Crystal  Space group  Method  Largest spin moment on one atom [μB]
Rb₄IrO₄  C2/m, no. 12  DFT (LDA)  1.532